{"formula": "LaCd₂SnGe", "sg": "I4mm", "xc": "HISS", "calculated band gap [eV]": 0.00}